Computed values

Task: estimate the r2SCAN result for Ge2Ru3SiZr3 (space group P-62m).
Answer: reflectance at a wavelength of 450 nm 51 %, reflectance at a wavelength of 550 nm 51 %, reflectance at a wavelength of 633 nm 53 % and reflectance at a wavelength of 650 nm 53 %